Simulation summary

formula  case  functional  remark  log10(k/s⁻¹) from the adsorbed state at 400 °C
(101)-oriented alpha-cristobalite SiO2 with a silanol number of 4.9 OH/nm2 (all single silanols)  reaction O-GaEt(OH)* + H2O → O-Ga(OH)2* + C2H6 (co-reactant's ligand exchange; following O-H* + GaEt3 → O-GaEt2* + C2H6 and then O-GaEt2* + H2O → O-GaEt(OH)* + C2H6; the grafted Ga is bonded to one O and one OH of the surface), calculated in a cell of 1.63 square nanometers  transition-state theory on HSE06-D3(BJ)//r²SCAN+rVV10 with a ωB97M-V cluster correction  r2SCAN+rVV10 missed its lab check on barriers; a higher saddle may lie on the way  -1.1